Cs6Ga4W3Mo3Te14 [Cm] by r2SCAN+rVV10 → formation energy -0.66 eV per atom
Sr2Pd12P7 [P-3] by r²SCAN → formation energy -0.68 eV per atom
PbNi2SnO6 [R3] by r2SCAN+U → formation energy -1.40 eV per atom
TbPdGa [Pnma] by r²SCAN → formation energy -0.95 eV per atom
HgZn6O7 [P6_3] by HSE → formation energy -1.33 eV per atom
A15 Nb3Au by r²SCAN → formation energy -0.13 eV per atom
Mg2Ni3Cu [R-3m] by r²SCAN → formation energy -0.14 eV per atom
potassium lanthanum sulfide (KLaS2) [R-3m] by r2SCAN+rVV10 → formation energy -2.21 eV per atom